Calculated properties

| Crystal | Symmetry | Case | Theory | Remark | Result |
|---|---|---|---|---|---|
| BaZnSn | P6_3/mmc, no. 194 | r2SCAN-relaxed structure | r²SCAN with spin–orbit coupling | - | ρλ along the a axis at constant λ 77.3 ×10⁻¹⁶ Ω m²; resistivity–mean free path product for transport along c, constant-λ approximation 194 ×10⁻¹⁶ Ω m²; resistivity × mean free path (constant MFP, based on direction-averaged conductivity) 96.7 ×10⁻¹⁶ Ω m² |
| amorphous Al2SiO5 | - | reaction Si-O + H2O → Si-OH + H-O of one molecule with one Si-O bond, at one 1.57 Å bond picked for a low transition state, with the attacked Si bonded to 4 O, and the leaving O to 1 Si and 1 Al at an angle of 147° to the bond | r²SCAN on r²SCAN+rVV10 geometries | barely checked against measurements; a learned potential made the glass; other bonds change too; probably about 0.2 eV too low, to judge by coupled cluster on molecules; the search is unsure in glasses with a metal; the attacked bond doesn't fully break | reaction barrier measured from the free molecule and the empty glass -0.10 eV |
| c-In2O3 | - | point defect K(i) | r²SCAN with HSE06 band edges | a lower state may be missing | highest stable defect charge state 1 e; lower limit of the stable charge states 0.00 e |
| hydroxylated α-Al2O3(0001) (15.3 bridging OH/nm²) | - | band of the antisymmetric deformation of CH3 bonded to Si (6 modes per cell) at the reacting site after the step O-H* + SiMe3(NMe2) → O-SiMe3* + HNMe2, computational cell 1.4 nm² in area | rev-vdW-DF2 | such values missed their lab check in r2SCAN+rVV10; the product may have lower forms | harmonic vibrational frequency (intensity-weighted average) 1433 cm-1 |
| amorphous InGaZnO4 cooled from the melt at 270 K/ps | - | Zn atom (bonded to 4 O and 1 H; to 5 O without the defect; 1.80 Å from the defect) at an O vacancy holding one H (charge +1; as H on metal; the missing O was bonded to 2 In, 1 Ga and 1 Zn; nearest metals In at 2.0 Å, Zn at 2.2 Å, In at 2.8 Å, Ga at 3.3 Å and Ga at 3.5 Å) | r2SCAN meta-GGA | such values missed their lab check; a learned potential made the glass; includes a lasting rearrangement of the glass | nuclear quadrupole coupling constant C_Q of ⁶⁷Zn -12.4 MHz; η_Q 0.80 |
| Zr(NEtMe)4 adsorbed on bare Ir(111) | - | associative (non-dissociative) adsorption at 0.63 nm⁻² | r²SCAN+rVV10 | - | surface preparation energy (distortion to the adsorption geometry) 0.38 eV; adsorbate preparation energy 3.16 eV; interaction energy (E_int) of the distorted fragments, adsorbate and surface -7.50 eV; nonlocal correlation contribution to the adsorption energy (dispersion) -1.69 eV |
| elementary step CCHCHO* + * → CCHCO* + H* on Ru(0001) | - | - | harmonic transition-state theory on RPBE//rev-vdW-DF2 | - | log10 of the forward rate constant in s⁻¹ at 200 °C 8.9; log10 of the forward rate constant in s⁻¹ at 300 °C 9.6; log10 of the forward rate constant in s⁻¹ at 400 °C 10.1; log10(k_rev/s⁻¹) at 300 °C, per site at unit coverages 8.4 |
| gaseous NiCl | - | name: nickel monochloride | CCSD(T)//ωB97X-D3(BJ) | not checked against measurements; not a one-electron transition, so may not be a spectrum's first strong band | VIE 9.24 eV; E(neutral) − E(anion) with both at the neutral equilibrium geometry 1.41 eV |
| gas-phase dissociation OEt → HCHO + CH3 | - | parent molecule: ethoxyl radical | CCSD(T)//ωB97X-D3(BJ) | not checked against measurements; a structure keeps a stray imaginary mode | bond strength (BDE, 0 K) 0.46 eV |
| monoclinic ZrO2, space group P21/c, doped with yttrium (12.5% of cation sites) and containing 3.12% compensating oxygen vacancies | - | fully relaxed, single Zr28Y4O62 SQS | r²SCAN+rVV10 | - | monoclinic angle 98.9 degrees; volume per cation 35.70 Å³ |
| H on the O site of o-Hf0.5Zr0.5O2 sandwiched between TiN(111) electrodes having 5.6 more O per nm² | - | interface #2, 1.2 Å from the electrode's outermost atomic layer, first shell of 3 Ti and 1 Zr, 6.3×10¹³/cm² | LAK | one site in one model; another form of the defect shifts it differently; the oxide holds a little charge at the Fermi level; only its sign was checked against measurements | ΔSBH for electrons (positive = increase in effective work function) -0.03 eV |
| adsorbed H2O + adsorbed I → adsorbed HI + adsorbed OH on Al-terminated Al3Ta(110) | - | - | harmonic transition-state theory on RPBE//rev-vdW-DF2 | a lower minimum lies just before the saddle | 200 °C forward rate constant per site at unit coverages, log10(k/s⁻¹) 5.6; 300 °C forward rate constant per site at unit coverages, log10(k/s⁻¹) 6.6; 400 °C forward rate constant per site at unit coverages, log10(k/s⁻¹) 7.3 |
| a-In–Ga–Zn–O with cation ratio In:Ga:Zn = 4:2:3 | - | O atom (bonded to 1 In and 3 Zn; 3.74 Å from the defect) at an O vacancy holding one H (charge -1; as H on metal; the missing O was bonded to 1 In, 1 Ga and 2 Zn; nearest metals Zn at 1.6 Å, In at 2.0 Å, In at 2.2 Å, Zn at 2.3 Å and Ga at 3.0 Å) | r2SCAN meta-GGA | not checked against measurements; a learned potential made the glass; it may ionize in a larger cell; metals trap two of the electrons, and in HSE06 such forms are almost never as stable as charge +1; without the cell's charged background, about 0.2 eV higher per unit of positive charge; with the core hole its sign may differ | ΔE_B(O 1s, initial state) with respect to the pristine-film O average -0.42 eV; O 1s BE shift (initial state only, same atom, defective minus pristine) -0.02 eV |
| OH-terminated amorphous SiO2 (4.1 OH nm⁻²) | - | MoOCl4 adsorbed on a full inhibitor layer of bis(dimethylamino)dimethylsilane (bound by SiMe2(NMe2)2 + H* → SiC4H12N* + C2H7N; 2.1 per nm²), less one molecule per cell,, 1.45 nm² of surface per supercell | transition-state theory on rev-vdW-DF2//r²SCAN+rVV10 | not checked against measurements; one patch of a glass that a learned potential made; the adsorbed precursor is ionized, so this holds only at about one per cell; the reference layer relaxed to a lower form; the slab has a lower form; with estimated vibrations | molecular desorption activation energy from the local Arrhenius slope at 400 °C 0.49 eV; decadic logarithm of the molecular desorption rate constant in s⁻¹ at 250 °C 11.8; decadic logarithm of the molecular desorption rate constant in s⁻¹ at 400 °C 12.9 |
| gas-phase ion-pair formation e⁻ + SiF(NMe2) → SiF⁺ + NMe2⁻ + e⁻ | - | - | CCSD(T)//ωB97X-D3(BJ) | not checked against measurements | thermodynamic threshold energy at 0 K 11.07 eV |
| the aqueous cleavage of the Si-O bond of Si(OH)3-OH by H3PO4 | - | 3 further explicit waters, etchant at 1 mol/L, associative path | ωB97M-V/C-PCM//B3LYP-D4 | this method missed its lab check | free energy of activation ΔG_act (25 °C, max. rise from reactants or any prior minimum) 61.5 kJ/mol; log10 of the pseudo-first-order Eyring rate constant per bond in s⁻¹ at 25 °C and 1 mol/L etchant 2.0 |